Computed values

Crystal, Space group, System, experiment, Method, Result
AgCo4NiGa2, "R-3m, no. 166", -, -, DFT (r2SCAN), calculated density 9.232 g/cm³; average nearest-neighbour interatomic distance 2.422 Å; cell parameter a 4.075 Å; c-axis lattice parameter 20.32 Å; avg. NN distance at the Ag site (8 neighbors) 2.572 Å
VC, "P6_3/mmc, no. 194", input structure: wurtzite (B4), "VC (NaCl type, Fm-3m): density 5.81 g/cm³ (theoretical density)", DFT-PBEsol, calculated density 5.052 g/cm³; average nearest-neighbour interatomic distance 1.983 Å; cell parameter a 3.434 Å; c-axis lattice parameter 4.052 Å; shortest distance between vanadium and a neighbouring atom 1.983 Å
ZnCuSn2O6, "R3, no. 146", -, -, DFT (r2SCAN), calculated density 6.829 g/cm³; average nearest-neighbour interatomic distance 2.024 Å; cell parameter a 5.267 Å; c-axis lattice parameter 14.04 Å; avg. NN distance at the Cu site (3 neighbors) 2.032 Å
Sc5BiTe4, "Immm, no. 71", -, -, DFT (r2SCAN), calculated density 6.073 g/cm³; average nearest-neighbour interatomic distance 2.949 Å; cell parameter a 4.178 Å; cell length b 5.916 Å; c-axis lattice parameter 20.89 Å; avg. NN distance at the Bi site (6 neighbors) 2.963 Å
Cd2Mg4Se3S3, P1, -, -, DFT (r2SCAN), calculated density 3.604 g/cm³; average nearest-neighbour interatomic distance 2.497 Å; cell parameter a 7.165 Å; cell length b 7.175 Å; c-axis lattice parameter 7.184 Å; avg. NN distance at the Mg site (4 neighbors) 2.503 Å
Fe5Ga, P4/mmm, -, -, DFT-PBEsol, calculated density 8.591 g/cm³
Ti2Co3Ni2Al3, "P4mm, no. 99", -, -, DFT (r2SCAN), calculated density 6.335 g/cm³; average nearest-neighbour interatomic distance 2.510 Å; cell parameter a 2.924 Å; c-axis lattice parameter 14.43 Å; avg. NN distance at the Co site (14 neighbors) 2.692 Å
Hf2NbVO8F2, "Cm, no. 8", under 2 GPa, -, DFT (r2SCAN), calculated density 5.800 g/cm³; average nearest-neighbour interatomic distance 1.841 Å; shortest center-to-vertex distance in the Hf coordination polyhedron 2.005 Å; ΔV/V0 -16.16 %